Calculated properties

Calculations on an In atom (bonded to 5 O at 2.00 to 2.33 Å) in amorphous InGaZnO4 of low density (5.24 g/cm³) (defect-free, quenched sample 5) with HSE06 on r2SCAN geometries (remark: such values missed their lab check, which had only other elements; a learned potential made the glass) yield a quadrupole coupling constant C_Q of ¹¹⁵In of -347 MHz.